First-principles data

When CsKMgSe2 [P-4m2] is calculated with r²SCAN, the formation energy is -1.0 eV/atom. When Ba2ZrPbO6 [P4/mmm] is calculated with GGA-PBE, the formation energy is -2.5 eV/atom. We ran SevenNet-0 (machine-learned potential) on Cs3CoBr5 [I4/mcm] and found that its formation energy is -1.5 eV/atom. We ran MACE-MPA-0 (machine-learned potential) on Y3Sc2AlN6 [P3m1] and found that its formation energy is -1.6 eV/atom. We ran SevenNet-l3i5 (machine-learned potential) on NiRhAl3 [P3m1] and found that its formation energy is -0.8 eV/atom. When Pb2TiMoO6 [I4/m] is calculated with vdW-DF2, the formation energy is -2.2 eV/atom. We ran SevenNet-l3i5 (machine-learned potential) on VNbC2 [P-6m2] and found that its formation energy is -0.2 eV/atom. We ran PET-OMat-S (machine-learned potential) on DyCo2SnGe [I4mm] and found that its formation energy is -0.4 eV/atom.